First-principles data

Within r²SCAN+rVV10 with HSE06 band edges, P on Se's site in rock-salt PbSe (Fm-3m) (in the growth that favours it most, with chemical potentials relative to the elements of -0.04 eV for P and -1.31 eV for Se) (remark: not checked against measurements) is found to have a formation energy with Fermi level at valence band top (charge -1) of 0.61 eV and a formation energy with Fermi level in mid gap of 0.25 eV.
A phosphorus interstitial in antiferroelectric lead zirconium oxide (in the growth that favours it most, with chemical potentials relative to the elements of -3.52 eV for P) was studied in r²SCAN with HSE06 band edges (remark: a lower state may be missing; not checked against measurements), where its formation energy with Fermi level at valence band top (charge +4) equals -2.58 eV, its formation energy with Fermi level at valence band top (charge +3) equals -0.94 eV, its formation energy with Fermi level at valence band top (charge +2) equals 1.70 eV, its formation energy with Fermi level at valence band top (charge +1) equals 4.24 eV, its formation energy with Fermi level at valence band top (charge 0) equals 7.09 eV and its formation energy with Fermi level at valence band top (charge -1) equals 9.38 eV.
Sr on Pb's site in Pb2ZrTiO6 (R3m) (on the 3a site with 9 O neighbours at a mean 2.77 Å, in the growth that favours it most, with chemical potentials relative to the elements of -5.91 eV for Sr and -1.39 eV for Pb) was studied in r²SCAN with HSE06 band edges (remark: a lower state may be missing; not checked against measurements), where its formation energy with Fermi level at valence band top (charge 0) equals 0.16 eV and its formation energy with Fermi level in mid gap equals 0.16 eV.
A bismuth dopant on a magnesium site in rutile magnesium difluoride (P4₂/mnm) (in the growth that favours it most, with chemical potentials relative to the elements of 0 eV for Bi and -4.55 eV for Mg) was studied in r²SCAN with HSE06 band edges (remark: an unsure finite-size correction; not checked against measurements), where its formation energy with Fermi level at valence band top (charge +2) equals -3.99 eV and its formation energy with Fermi level at valence band top (charge -3) equals 29.54 eV.
A manganese interstitial in α-aluminum trifluoride (in the growth that favours it most, with chemical potentials relative to the elements of 0 eV for Mn) was studied in r²SCAN with HSE06 band edges (remark: a lower state may be missing; the guest may have taken a host atom's site; not checked against measurements), where its formation energy with Fermi level at valence band top (charge -1) equals 15.28 eV.
A gold dopant on a magnesium site in cubic MgSe₄Zn₃ (P4̄3m) (an ordered alloy, in the growth that favours it most, with chemical potentials relative to the elements of 0 eV for Au and -2.68 eV for Mg) was studied in r²SCAN with HSE06 band edges (remark: not checked against measurements), where its formation energy with Fermi level at valence band top (charge +2) equals 0.77 eV, its formation energy with Fermi level at valence band top (charge +1) equals 0.71 eV, its formation energy with Fermi level at valence band top (charge -1) equals 2.28 eV and its formation energy with Fermi level in mid gap equals 0.96 eV.
Within r²SCAN with HSE06 band edges, a tin dopant on an aluminum site in cubic Al₃GaP₄ (P4̄3m) (an ordered alloy, in the growth that favours it most, with chemical potentials relative to the elements of 0 eV for Sn and -1.39 eV for Al) (remark: not checked against measurements) is found to have a formation energy with Fermi level at valence band top (charge +1) of -1.09 eV, a formation energy with Fermi level at valence band top (charge -1) of 3.96 eV and a formation energy with Fermi level in mid gap of 0.06 eV.
Within r²SCAN with HSE06 band edges, an antimony dopant on an aluminum site in cubic Al₃InP₄ (P4̄3m) (an ordered alloy, in the growth that favours it most, with chemical potentials relative to the elements of 0 eV for Sb and -1.49 eV for Al) (remark: not checked against measurements) is found to have a formation energy with Fermi level at valence band top (charge +2) of -0.69 eV, a formation energy with Fermi level at valence band top (charge +1) of 0.39 eV, a formation energy with Fermi level at valence band top (charge 0) of 1.94 eV, a formation energy with Fermi level at valence band top (charge -1) of 4.30 eV and a formation energy with Fermi level in mid gap of 1.59 eV.
A palladium dopant on a cadmium site in zinc-blende cadmium(II) sulfide (F4̄3m) (in the growth that favours it most, with chemical potentials relative to the elements of -0.14 eV for Pd and -0.82 eV for Cd) was studied in r²SCAN with HSE06 band edges (remark: an unsure finite-size correction; not checked against measurements), where its formation energy with Fermi level at valence band top (charge +3) equals 1.45 eV.
A titanium dopant on a gallium site in luzonite AlAs₄Ga₃ (P4̄3m) (an ordered alloy, in the growth that favours it most, with chemical potentials relative to the elements of -2.13 eV for Ti and -0.9 eV for Ga) was studied in r²SCAN with HSE06 band edges (remark: not checked against measurements), where its formation energy with Fermi level at valence band top (charge +1) equals 1.02 eV, its formation energy with Fermi level at valence band top (charge 0) equals 1.66 eV, its formation energy with Fermi level at valence band top (charge -1) equals 3.02 eV and its formation energy with Fermi level in mid gap equals 1.66 eV.
Within r²SCAN with HSE06 band edges, a platinum interstitial in B-niobia (C2/c) (in the growth that favours it most, with chemical potentials relative to the elements of 0 eV for Pt) (remark: a lower state may be missing; an unsure finite-size correction; not checked against measurements) is found to have a formation energy with Fermi level at valence band top (charge +6) of -8.70 eV, a formation energy with Fermi level at valence band top (charge +5) of -8.22 eV, a formation energy with Fermi level at valence band top (charge +4) of -7.54 eV and a formation energy with Fermi level in mid gap of 0.58 eV.
Within r²SCAN with HSE06 band edges, a boron interstitial in cubic AlAs₈Ga₇ (F4̄3m) (an ordered alloy, in the growth that favours it most, with chemical potentials relative to the elements of -0.09 eV for B) (remark: a lower state may be missing; not checked against measurements) is found to have a formation energy with Fermi level at valence band top (charge +2) of 3.45 eV, a formation energy with Fermi level at valence band top (charge +1) of 3.31 eV, a formation energy with Fermi level at valence band top (charge 0) of 4.42 eV, a formation energy with Fermi level at valence band top (charge -1) of 5.48 eV and a formation energy with Fermi level in mid gap of 4.05 eV.
An erbium dopant on an aluminum site in tetragonal Al₂AsSb (P4̄m2) (an ordered alloy, in the growth that favours it most, with chemical potentials relative to the elements of -2.35 eV for Er and 0 eV for Al) was studied in r²SCAN+rVV10 with HSE06 band edges (remark: the guest's 4f shell is frozen; not checked against measurements), where its formation energy with Fermi level at valence band top (charge 0) equals 1.96 eV and its formation energy with Fermi level in mid gap equals 1.96 eV.
Within r²SCAN with HSE06 band edges, a zirconium dopant on a tantalum site in ferroelectric lithium metatantalate (R3c) (in the growth that favours it most, with chemical potentials relative to the elements of -9.04 eV for Zr and -8.51 eV for Ta) (remark: not checked against measurements) is found to have a formation energy with Fermi level at valence band top (charge +3) of -1.09 eV and a formation energy with Fermi level at valence band top (charge +1) of 1.12 eV.